Computed values

GGA-PBEsol gives MgZn4Se5 in I4/mmm a cell volume per atom of 19 Å³ per atom.